[HISS] silicon vacancy (V_Si) in the vicinity of the Si(001)-Si3N4 interface, 3.8 Å into the Si from interface 1, at a site bonded to 4 Si (remark: one site in one model; shallow levels aren't counted; the defect moves or rebonds away from this site; includes a wider rearrangement of the stack; the carrier is trapped on other atoms nearby; its rebonding leaves an atom further out short of a bond): equilibrium charge state at E_F = E_VBM of Si = 2 e, stable charge state with the Fermi level at the conduction band minimum of Si = -2 e
[DD-PBE0 on HSE06 geometries] w-AlN, (Mg_Al–C_N) defect complex, charge 0, spin 1, about Cs symmetry, nucleus: Mg with 3 N at 1.99 Å and 1 C at 2.24 Å, part of the defect, 2.24 Å from the atom with the most spin (remark: the ground state is unsure): ²⁵Mg quadrupolar coupling constant C_Q = 20.2 MHz, local spin population from Voronoi analysis = 0.061 electrons
[rev-vdW-DF2] the reaction CH3CH2I* → C2H5* + I* on Mo(110) precovered with 10.7 CO per nm², 1.12 nm² cell (remark: not checked against measurements): reaction energy with each species adsorbed separately = -0.96 eV
[DFT-LDA] TiO2 in the brookite structure with substitution of 1 Ce for Ti per 16 f.u., stress-free (remark: the same calculation in r2SCAN+rVV10 missed its lab check; the rutile cell can't hold a distortion that may lower it; these methods wrongly put other TiO2 phases below rutile; the brookite cell's phonons weren't tested): ΔE vs. rutile = -43.3 meV per formula unit
[optB88-vdW//rev-vdW-DF2] reaction Rh(cod)(Cp)* → Rh(cyclo[CCH2CH2CHCHCH2CH2CH])(Cp)* + H* on Rh(211) precovered with 1.1 (Cp) per nm², 1.78 nm² cell, cod: 1,5-cyclooctadiene (remark: the same calculation in rev-vdW-DF2 missed its lab check on clean surfaces' barriers; an adsorbate's ring lies on the surface, and has nearly left its metal): energy barrier for the surface reaction from the adsorbed initial state = 0.86 eV
[r2SCAN meta-GGA] ordered Hf0.5Zr0.5O2 (Pc, no. 7), (N_O–Ga_Hf) defect complex, an ordered alloy, in its lowest form at each charge (remark: its two charges lie on unlike sites or axes; not checked against measurements): (+/2−) CTL above the VBM = 1.54 eV, shift per unit pressure of the (+1/-2) defect level measured from the valence band edge, E_T − E_V = -1 meV/GPa, pressure derivative of the (+1/-2) level depth below the conduction-band minimum = 14 meV/GPa
[r2SCAN meta-GGA] amorphous Ga-Zn oxide (Ga:Zn = 2:1), O atom (bonded to 1 Ga and 3 Zn; 3.17 Å from the defect) at an O vacancy (charge +2; the missing O was bonded to 2 Ga and 1 Zn; nearest metals Zn at 1.8 Å, Ga at 2.1 Å, Ga at 2.6 Å, Zn at 3.0 Å and Ga at 3.3 Å) (remark: not checked against measurements; a learned potential made the glass; without the cell's charged background, about 0.2 eV higher per unit of positive charge; with the core hole its sign may differ): initial-state chemical shift of the O 1s binding energy from its mean in the defect-free film = 0.55 eV, O 1s BE shift (initial state only, same atom, defective minus pristine) = 0.14 eV
[PBEsol on HSE06 geometries] monoclinic ZrO2 (P21/c), Ir on Zr's site, charge +3, spin 2, about C1 symmetry, nucleus: Zr with 7 O at 2.04 to 2.26 Å, 3.23 Å from the atom with the most spin (remark: hardly checked against measurements for such a metal; not a gapped ground state in this method; the isotropic part is numerically unsure by about 3 MHz; the isotropic part lacks core polarization): a_iso(⁹¹Zr) = -4.89 MHz
[r2SCAN+rVV10] XeF2 adsorbate on bixbyite Y2O3(111) bearing 3.1 bridging F per nm² from fluorination, coverage 0.52 per nm², intact (remark: not checked against measurements; at best metastable, as a reacted form is lower in r2SCAN+rVV10): ΔE_ads (negative means binding) = -0.78 eV
[r2SCAN meta-GGA] 4H-CSi, (F_i–Vac_Si) defect complex, in its lowest form at each charge (remark: the spin is unsure; not checked against measurements): relaxation volume (charge state -1, electron reservoir at the VBM) = 7.1 Å³, relaxation volume (charge state -1, electron reservoir at the CBM) = 6.7 Å³, gradient of formation energy against tensile biaxial strain, (001) plane, charge -1, p-type limit (E_F at VBM) = -171 meV/%, minimum ∂E_form/∂ε over orientations, uniaxial tension along [100] with lateral relaxation, charge state -1, Fermi level at E_v = -82 meV/%, upper limit over orientations of the formation energy vs. tensile strain slope, uniaxial stress along [100], charge -1, Fermi energy at the valence band edge = -40 meV/%
[CCSD(T)//ωB97X-D3(BJ)] protonolysis reaction NbCl5(g) + HBr(g) → NbBrCl4(g) + HCl(g) (remark: the same calculation in ωB97M-V missed its lab check on activation energies; its basis overbinds saddles with such heavy atoms, so the barrier is probably too low): singlet TS enthalpy relative to isolated reactants (T = 298 K) = 16.8 kJ mol⁻¹
[LAK on r2SCAN geometries] amorphous In-Zn-O with In:Zn = 1:3, O atom (bonded to 1 In and 2 Zn; to 1 In and 3 Zn without the defect; 3.00 Å from the defect) at an O vacancy holding two H (charge +2; as one H on metal and a hydroxyl; the missing O was bonded to 1 In and 3 Zn; nearest metals In at 1.9 Å, Zn at 2.2 Å, Zn at 2.2 Å, Zn at 2.3 Å and In at 3.3 Å) (remark: such values missed their lab check; a learned potential made the glass): C_Q(¹⁷O) = 4.16 MHz